* Ga9As7S2Cl2 (#44), temperature: 300, bands: hse06, carriers: electrons, doping: 19: phonons at Γ and the response to a field (r²SCAN+rVV10) low-frequency dielectric constant used as input to AMSET 10.2, effective polar-optical-phonon (POP) energy 26 meV
* Tl2Ge2Se5 (#15): r²SCAN+rVV10, averaged at 300 K mean hole effective mass mh* 1.34 m₀
* Lu2Pd2Pb (Cmmm): r²SCAN+rVV10 calculated density 11.93 g/cc, cohesive energy (E_coh) 5.06 eV atom⁻¹, total density of states (TDOS) at EF 0.401 per eV per atom
* KICl4 (#140): r2SCAN electronic part of the relative permittivity at the r²SCAN level 3.46
* NaTlB2S6 (#2): r²SCAN+rVV10 E_form -0.58 eV atom⁻¹
* LiSrIBr2 (P63/mmc): r2SCAN computed bandgap energy 4.58 eV
* ordered Cs0.5Rb0.5PbF3 (#26): HSE06 computed bandgap energy 4.83 eV
* chalcopyrite CuGaTe2: r²SCAN with spin-orbit coupling r2SCAN Rashba coefficient αR at the CBM 0.00 eV Å, valence-band-edge valley splitting calculated with r²SCAN 0.000 meV
* Ba2O(CN2) (#166): the Bethe-Salpeter equation (on r²SCAN's bands) S1 exciton binding energy (BSE) 0.537 eV, ΔEST 44.0 meV
* InSCl (R3m): rev-vdW-DF2 atomic volume 24.9 Å3/atom
* Cs3Ge3BrCl8 (#31): r²SCAN+rVV10 atomic volume 31.2 Å3/atom
* Ruddlesden-Popper Ba2PbO4 (#139), temperature: 300, carriers: electrons, doping: 19: r2SCAN ion-clamped dielectric constant passed to AMSET 4.6, low-frequency dielectric constant used as input to AMSET 26.6, effective polar-optical-phonon (POP) energy 43 meV, P-wave modulus (AMSET input) 161 GPa
* Ga6S7 (P3m1): HSE06 computed bandgap energy 2.49 eV
* Zr2CuSb3 (#115): r²SCAN+rVV10 calculated density 7.72 g/cc, decomposition energy ΔEd (compound minus competing phases) 69 meV atom⁻¹, cohesive energy (E_coh) 4.63 eV atom⁻¹, total density of states (TDOS) at EF 0.46 per eV per atom
* BaHgO3 (#221): r2SCAN E_form -1.22 eV atom⁻¹
* Rb2KScF6 (#87), ion: Cr3+, site: Sc: NEVPT2 E(⁴T_2) of Cr³⁺ 2.00 eV, energy of the ⁴T1(F) ligand-field band of trivalent chromium 3.03 eV
* K4Na2O (#139): r²SCAN+rVV10 E_form -0.47 eV atom⁻¹
* In2TiO5 (C2): optB86b-vdW atomic volume 13.2 Å3/atom
* Bi2GeTe4 (#166): r²SCAN with spin-orbit coupling signed inversion gap at the r2SCAN level (positive if normal, negative if inverted) -0.22 eV
* As2O3Te2Cl8 (#215): r²SCAN+rVV10 As EFG Vzz -29.23 10²¹ V/m², As quadrupolar asymmetry parameter ηQ 0.00, As-75 NQR line position 109.9 MHz, nuclear quadrupole coupling constant (NQCC) of ⁷⁵As 219.8 MHz
* Cu2WSe4 (#121): r2SCAN electron band mass 1.35 m₀
* NaGaCl4 (#19): r²SCAN+rVV10 atomic volume 24.8 Å3/atom
* Rb2ZrF6 (#164): r²SCAN+rVV10 calculated density 4.18 g/cc, decomposition energy ΔEd (compound minus competing phases) 15 meV atom⁻¹, cohesive energy (E_coh) 5.15 eV atom⁻¹
* Hg2GeO4 (#70): DD-r²SCANH with spin-orbit coupling bandgap difference (lowest direct − fundamental, DD-r2SCANH) 0.10 eV